Task: estimate the r2SCAN+rVV10 result for amorphous Sb11Te55Se34 (remark: a learned potential made the glass).
Answer: mass per unit volume 5.441 g cm⁻³, Young's modulus 19.9 GPa, ⟨CN⟩ 2.37, average distance between bonded atoms 2.719 Å and formation energy E_f 0.0427 eV atom⁻¹

Q: What does r2SCAN+rVV10 give for Ge-Te-As glass (31 at.% Te and 28 at.% As, balance Ge) (remark: a learned potential made the glass)?
A: The mass per unit volume is 5.357 g cm⁻³, the Young's modulus is 34.7 GPa, the ⟨CN⟩ is 3.15, the average distance between bonded atoms is 2.582 Å and the formation energy E_f is 0.0942 eV atom⁻¹.